Calculated properties

H interstitial near the interface of coherent Si0.75Ge0.25 on Si(001), depth 1.3 Å in Si (interface 1), bonded to 2 Si in charge state +1 and to 1 Si in charge state -1 / HSE06 (remark: one site in one model; this method missed its lab check) / A_iso(29Si) of the atom with the highest spin population, q = 0: -122.3 MHz
regular Si-Si bond plus added fluorine in the near-interface region of SiO2-covered Si(001) (model 3), at a depth of 1.6 Å in the Si from interface 1 / HSE06 (remark: one site in one model; the passivant doesn't stay bonded at the defect; the defect moves or rebonds away from this site; this method missed its lab check) / A_iso(29Si) of the atom with the highest spin population, q = 0: -228.9 MHz
dangling bond of Si3≡Si• type near the Si(001)/Al2O3 interface, 0.6 Å into the silicon from its lower (001) interface with Al2O3 (interface 2) / HSE06 (remark: one site in one model; this method missed its lab check) / A_iso(29Si) of the atom with the highest spin population, q = 0: -276.8 MHz
an O vacancy near the interface of nitrided SiO2 on the polar faces of 4H-SiC, 2.3 Å into the amorphous SiO2 from interface 2, the C face, (000-1), of 4H-SiC against nitrided SiO2, at a site bonded to 2 Si / HSE06 (remark: one site in one model; this method missed its lab check) / A_iso(29Si) of the atom with the highest spin population, q = +1: -887.1 MHz
Si vacancy near the interface of coherently strained Si0.5Ge0.5 on a Si(001) substrate, z = 7.7 Å into Si0.5Ge0.5, with z = 0 at interface 1, site surrounded by 2 Ge and 2 Si nearest neighbours / HSE06 (remark: one site in one model; this method missed its lab check) / A_iso(29Si) of the atom with the highest spin population, q = -1: -423.0 MHz
O vacancy near the o-Hf0.5Zr0.5O2(100)/a-SiO2 interface, 0.7 Å deep in the a-SiO2 layer measured from interface 2, bonded to 1 Hf and 1 Si / HSE06 (remark: one site in one model; this method missed its lab check) / A_iso(29Si) of the atom with the highest spin population, q = +1: -1040.0 MHz
O-vacancy defect near the interface of an amorphous Al2O3 film on amorphous SiO2, distance to interface 1 = 5.9 Å, in a-SiO2, Si coordination number 2 / HSE06 (remark: one site in one model; this method missed its lab check) / A_iso(29Si) of the atom with the highest spin population, q = +1: -1049.4 MHz
a Si dangling bond (backed by three N) with Sb in place of the Si near the interface of SiO2 on Si3N4, 2.0 Å into the amorphous Si3N4 from interface 1 / HSE06 (remark: one site in one model; this method missed its lab check) / A_iso(29Si) of the atom with the highest spin population, q = -1: -780.4 MHz